Computed values

Calculations on HfBa2GeO6 in P4/mmm, tetragonal (+1% uniaxial strain along [100]) with PET-OMat-S (machine-learned potential) yield an E(ε) − E(0) of 0.966 meV per atom and a σ (uniaxial, tension positive) of 2.230 GPa.
With PET-OMat-S (machine-learned potential), we obtain for Al4Ag in R-3m, rhombohedral (-1.2% uniaxial strain along [1-100]) an E(ε) − E(0) of 0.505 meV per atom and a σ (uniaxial, tension positive) of -0.797 GPa.
With r2SCAN meta-GGA, we obtain for CuInTe2 in I-42d (-0.75% uniaxial strain along [001]) an E(ε) − E(0) of 0.209 meV per atom and a σ (uniaxial, tension positive) of -0.280 GPa.
Calculations on Zn2Cd2SSeTe2 in Amm2 (-2.4% biaxial strain in the (001) plane) with MACE-MPA-0+D3(BJ) (machine-learned potential) yield an E(ε) − E(0) of 4.472 meV per atom and a half-trace of the in-plane stress tensor (compression negative) of -1.101 GPa.
Calculations on B5PAs3Sb in R3m, rhombohedral (+3% biaxial strain in the (10-10) plane) with MACE-MPA-0 (machine-learned potential) yield an E(ε) − E(0) of 21.59 meV per atom and a half-trace of the in-plane stress tensor (compression negative) of 7.625 GPa.
With r2SCAN meta-GGA, we obtain for GaSc2F9 in P-3m1, trigonal (-3.6% uniaxial strain along [0001]) an E(ε) − E(0) of 4.287 meV per atom and a σ (uniaxial, tension positive) of -2.241 GPa.
Calculations on Hf4SnS4Se6 in P3m1 (+2% uniaxial strain along [1-100]) with rev-vdW-DF2 yield an E(ε) − E(0) of 3.347 meV per atom and a σ (uniaxial, tension positive) of 2.277 GPa.
Calculations on Ca3SiO in Imma (+1% uniaxial strain along [010]) with DFT (PBEsol) yield an E(ε) − E(0) of 0.658 meV per atom and a σ (uniaxial, tension positive) of 1.153 GPa.